Computed values

Ca2Pt5AuAl4 [Cmmm]; r²SCAN; cell volume per atom: 17.9 A^3/atom
Pd8Te [#139]; HSE06; cell volume per atom: 15.5 A^3/atom
Al3Co2Sr [#191]; HSE06; cell volume per atom: 16.7 A^3/atom
AuClCs2 [#63], -1.2% biaxial strain in the (001) plane; PBEsol; cell volume per atom: 39.4 A^3/atom